At the HSE06 level, a (110)-oriented tetragonal Zr4NiZn3 surface [P4/mmm] (6.9 Å film) (remark: doubtful: it includes the strain energy of another functional's geometry) shows a surface energy per unit area of 1.73 J/m2. At the vdW-DF3-opt1 level, a (001)-oriented cubic CaInF6 surface [Fm-3m] (4.3 Å film) (remark: doubtful: it includes the strain energy of another functional's geometry) shows a surface energy per unit area of 0.37 J/m2.